Simulation summary

Formula	Case	Functional	Remark	O 1s binding energy shift without final-state effects, relative to the O average in the defect-free film [eV]	ΔEB(O 1s, initial state) with respect to the same site in the defect-free cell [eV]
underdense amorphous InGaZnO4 of density 5.53 g/cm³	O atom (of a hydroxyl; neighbours Zn at 2.19 Å (which has 4 O), In at 2.20 Å (5 O), In at 2.28 Å (6 O); H at 0.971 Å; 0.97 Å from the defect) at an O vacancy holding two H (charge +2; as one H on metal and a hydroxyl; the missing O was bonded to 1 In and 2 Ga; nearest metals Ga at 1.7 Å, In at 2.2 Å, Ga at 2.5 Å, Zn at 3.0 Å and Ga at 3.5 Å)	r2SCAN meta-GGA	not checked against measurements; a learned potential made the glass; without the cell's charged background, about 0.2 eV higher per unit of positive charge; with the core hole its sign may differ	1.26	1.73
amorphous phase of In-Ga-Zn-O with 1:1:2 cation stoichiometry	O atom (bonded to 1 In and 2 Ga; 3.37 Å from the defect) at interstitial H (charge +1; as a hydroxyl; nearest metals Zn at 2.2 Å, Zn at 2.5 Å, In at 2.6 Å, In at 2.8 Å and In at 2.8 Å)	r2SCAN meta-GGA	not checked against measurements; a learned potential made the glass; without the cell's charged background, about 0.2 eV higher per unit of positive charge; with the core hole its sign may differ	0.05	0.10